DFT results

[the study of a defect in HSE06 (with r2SCAN's lattice and size correction)] LiBeSb (F-43m), interstitial H: donor level below the CBM (HSE06) = 1.31 eV, EA − E_VBM of the defect (HSE06) = 0.22 eV, deepest defect level from the nearest band edge (HSE06) = 0.22 eV, HSE06 defect formation energy of interstitial hydrogen in the +1 charge state (Fermi level at the VBM, H2 gas reservoir) = 1.89 eV